Computed values

In3Cu3Sr (space group Pmmn)
functional: r²SCAN
3d-projected electron count per Cu site in the occupied bands: 9.8
occupied Cu 3d band center relative to the Fermi level: -3.10 eV
5s-projected electron count per In site in the occupied bands: 1.3
occupied In 5s band center relative to the Fermi level: -5.54 eV
5p-projected electron count per In site in the occupied bands: 2.5
occupied In 5p band center relative to the Fermi level: -2.86 eV